Simulation summary

crystal & space group & theory & result \\
\hline
GaIn$_{32}$Sc$_{15}$O$_{72}$ & P3 & HSE06 & theoretical band gap with spin-orbit coupling 3.94 eV \\
Ga$_3$Mg$_5$Li & P6$_3$/mcm & r²SCAN & bulk modulus 47 GPa \\